Simulation summary

Calculations on HfY2As3 (P-3m1, #164) with hybrid DFT (HSE06) yield a stiffness matrix element C33 of 165.1 GPa, a stiffness matrix element C44 of 84.54 GPa, a Poisson's ratio νH in the Hill approximation of 0.223, a polycrystalline P-wave velocity of 5.111 km s⁻¹, an aggregate shear-wave velocity VS of 3.050 km s⁻¹ and a θD from elastic constants of 355.5 K.

With DFT (PBEsol), we obtain for LiZr5 (P4/mmm, #123) a stiffness matrix element C33 of 58.20 GPa, a stiffness matrix element C44 of 46.65 GPa, a Poisson's ratio νH in the Hill approximation of 0.279, a polycrystalline P-wave velocity of 4.086 km s⁻¹, an aggregate shear-wave velocity VS of 2.262 km s⁻¹ and a θD from elastic constants of 270.0 K.

With DFT (PBEsol), we obtain for ZnRbSbCl6 (P312, #149) a stiffness matrix element C33 of 15.63 GPa, a stiffness matrix element C44 of 6.36 GPa, a Poisson's ratio νH in the Hill approximation of 0.343, a polycrystalline P-wave velocity of 2.870 km s⁻¹, an aggregate shear-wave velocity VS of 1.402 km s⁻¹ and a θD from elastic constants of 149.8 K.

With DFT (PBEsol), we obtain for V2ScB6 (P6/mmm, #191) a stiffness matrix element C33 of 441.1 GPa, a stiffness matrix element C44 of 246.4 GPa, a Poisson's ratio νH in the Hill approximation of 0.141, a polycrystalline P-wave velocity of 11.17 km s⁻¹, an aggregate shear-wave velocity VS of 7.223 km s⁻¹ and a θD from elastic constants of 1167 K.

With DFT (PBEsol), we obtain for SnGeSiO6 (P312, #149) a stiffness matrix element C33 of 338.4 GPa, a stiffness matrix element C44 of 135.6 GPa, a Poisson's ratio νH in the Hill approximation of 0.259, a polycrystalline P-wave velocity of 8.195 km s⁻¹, an aggregate shear-wave velocity VS of 4.675 km s⁻¹ and a θD from elastic constants of 726.0 K.

Calculations on Mg3RuGa3Ge2 (P-62m) with DFT (PBEsol) yield a stiffness matrix element C33 of 107.2 GPa, a stiffness matrix element C44 of 44.76 GPa, a Poisson's ratio νH in the Hill approximation of 0.292, a polycrystalline P-wave velocity of 4.663 km s⁻¹, an aggregate shear-wave velocity VS of 2.526 km s⁻¹ and a θD from elastic constants of 325.9 K.

Calculations on Mo2LaSi2C (P4/mmm, #123) with DFT (PBEsol) yield a stiffness matrix element C33 of 300.9 GPa, a stiffness matrix element C44 of 97.26 GPa, a Poisson's ratio νH in the Hill approximation of 0.247, a polycrystalline P-wave velocity of 6.877 km s⁻¹, an aggregate shear-wave velocity VS of 3.987 km s⁻¹ and a θD from elastic constants of 522.9 K.

With HSE06+D3(BJ), we obtain for TiHfSe2Te2 (P3m1, #156) a stiffness matrix element C33 of 64.54 GPa, a stiffness matrix element C44 of 24.19 GPa and a Poisson's ratio νH in the Hill approximation of 0.191.

Calculations on WZrS3Te (P3m1, #156) with vdW-DF2 yield a stiffness matrix element C33 of 34.12 GPa, a stiffness matrix element C44 of 4.89 GPa and a Poisson's ratio νH in the Hill approximation of 0.297.

Calculations on NaIBr6 (R-3, #148) with hybrid DFT (HSE06) yield a stiffness matrix element C33 of 18.62 GPa, a stiffness matrix element C44 of 3.95 GPa, a Poisson's ratio νH in the Hill approximation of 0.301, a polycrystalline P-wave velocity of 1.917 km s⁻¹, an aggregate shear-wave velocity VS of 1.022 km s⁻¹ and a θD from elastic constants of 104.1 K.

With DFT (PBEsol), we obtain for NaMg2AlSe4 (I-42m) a stiffness matrix element C33 of 34.74 GPa, a stiffness matrix element C44 of 20.56 GPa, a Poisson's ratio νH in the Hill approximation of 0.366, a polycrystalline P-wave velocity of 4.037 km s⁻¹, an aggregate shear-wave velocity VS of 1.858 km s⁻¹ and a θD from elastic constants of 210.1 K.

With DFT (PBEsol), we obtain for KCsSeF6 (P312, #149) a stiffness matrix element C33 of 16.09 GPa, a stiffness matrix element C44 of 7.50 GPa, a Poisson's ratio νH in the Hill approximation of 0.328, a polycrystalline P-wave velocity of 2.878 km s⁻¹, an aggregate shear-wave velocity VS of 1.456 km s⁻¹ and a θD from elastic constants of 172.4 K.

With DFT (PBEsol), we obtain for ZnMg2Ba3 (P4/mmm, #123) a stiffness matrix element C33 of 27.33 GPa, a stiffness matrix element C44 of 19.53 GPa, a Drude plasma energy ħω_p averaged over directions of 3.892 eV, a ħω_p,ab of 4.032 eV, a c-axis unscreened plasma energy of 3.597 eV and a direction-averaged resistivity scaling figure of merit (ρ0λ) of 17.38 10⁻¹⁶ Ω m².

With DFT (PBEsol), we obtain for Tl2O6BrCl (R3m, #160) a stiffness matrix element C33 of 16.81 GPa, a stiffness matrix element C44 of 10.09 GPa, a Γ-point frequency of the computational cell's topmost phonon branch of 903.1 cm^-1, an enthalpy of mixing ΔH_mix from the R3m end members TlO3Cl and TlO3Br of 4.366 meV per atom, a Poisson's ratio νH in the Hill approximation of 0.277 and a polycrystalline P-wave velocity of 2.323 km s⁻¹.

With DFT (PBEsol), we obtain for Al2Co3Zr (P4/mmm, #123) a stiffness matrix element C33 of 281.2 GPa, a stiffness matrix element C44 of 79.31 GPa, a Poisson's ratio νH in the Hill approximation of 0.300, a polycrystalline P-wave velocity of 6.416 km s⁻¹, an aggregate shear-wave velocity VS of 3.432 km s⁻¹ and a θD from elastic constants of 490.0 K.

In experiments on SiC (4H, P63mc) at ambient pressure, the Poisson's ratio is 0.14 (single crystal, 298 K), the longitudinal speed of sound is 13.5 km/s and the Debye temperature is 1300 K (300 K). In experiments on SiC (hexagonal (4H, 6H), P63mc) at ambient pressure, the C33 is 565 GPa (single crystal, one value given for both 4H and 6H) and the C44 is 169 GPa (single crystal, one value given for both 4H and 6H). In experiments on SiC (phase not stated) at ambient pressure, the transverse speed of sound is 7.8 km/s (ceramic, armour-grade tile, density 3.154 g/cm3, ultrasonic). Calculations on 4H-SiC (P63mc) (at 5 GPa) with DFT (r2SCAN) yield a stiffness matrix element C33 of 608.6 GPa, a stiffness matrix element C44 of 176.1 GPa, a Poisson's ratio νH in the Hill approximation of 0.171, a polycrystalline P-wave velocity of 12.62 km s⁻¹, an aggregate shear-wave velocity VS of 7.951 km s⁻¹ and a θD from elastic constants of 1205 K.

Calculations on BSeF (R3m, #160) with rev-vdW-DF2 yield a stiffness matrix element C33 of 28.84 GPa, a stiffness matrix element C44 of 6.57 GPa and a Poisson's ratio νH in the Hill approximation of 0.208.

With hybrid DFT (HSE06), we obtain for Zn2SrTeO6 (R-3, #148) a stiffness matrix element C33 of 126.7 GPa, a stiffness matrix element C44 of 34.17 GPa, a Poisson's ratio νH in the Hill approximation of 0.303, a polycrystalline P-wave velocity of 5.579 km s⁻¹, an aggregate shear-wave velocity VS of 2.963 km s⁻¹ and a θD from elastic constants of 411.4 K.

Calculations on Nb2CuSb3 (P-4m2, #115) with hybrid DFT (HSE06) yield a stiffness matrix element C33 of 253.4 GPa, a stiffness matrix element C44 of 89.93 GPa, a Poisson's ratio νH in the Hill approximation of 0.237, a polycrystalline P-wave velocity of 5.335 km s⁻¹, an aggregate shear-wave velocity VS of 3.131 km s⁻¹ and a θD from elastic constants of 383.6 K.

With DFT (PBEsol), we obtain for Mo2Ru4RhAl (R-3m) a stiffness matrix element C33 of 463.8 GPa, a stiffness matrix element C44 of 102.0 GPa, a Poisson's ratio νH in the Hill approximation of 0.319, a polycrystalline P-wave velocity of 6.287 km s⁻¹, an aggregate shear-wave velocity VS of 3.243 km s⁻¹ and a θD from elastic constants of 448.7 K.

Calculations on AcCsS2 (P63/mmc, #194) with DFT (PBEsol) yield a stiffness matrix element C33 of 57.66 GPa, a stiffness matrix element C44 of 17.36 GPa, a Poisson's ratio νH in the Hill approximation of 0.279, a polycrystalline P-wave velocity of 3.457 km s⁻¹, an aggregate shear-wave velocity VS of 1.913 km s⁻¹ and a θD from elastic constants of 196.5 K.

With DFT (PBEsol), we obtain for TiAl2MgO6 (R-3, #148) a stiffness matrix element C33 of 182.9 GPa, a stiffness matrix element C44 of 45.85 GPa, a Poisson's ratio νH in the Hill approximation of 0.253, a polycrystalline P-wave velocity of 8.378 km s⁻¹, an aggregate shear-wave velocity VS of 4.821 km s⁻¹ and a θD from elastic constants of 733.0 K.

Calculations on GaIn2La3 (P-3m1, #164) with DFT (PBEsol) yield a stiffness matrix element C33 of 112.2 GPa, a stiffness matrix element C44 of 21.04 GPa, a Poisson's ratio νH in the Hill approximation of 0.315, a polycrystalline P-wave velocity of 3.515 km s⁻¹, an aggregate shear-wave velocity VS of 1.829 km s⁻¹ and a θD from elastic constants of 200.1 K.

Calculations on InPt6Si (P4/mmm, #123) with hybrid DFT (HSE06) yield a stiffness matrix element C33 of 320.1 GPa, a stiffness matrix element C44 of 83.36 GPa, a Poisson's ratio νH in the Hill approximation of 0.379, a polycrystalline P-wave velocity of 4.232 km s⁻¹, an aggregate shear-wave velocity VS of 1.871 km s⁻¹ and a θD from elastic constants of 253.6 K.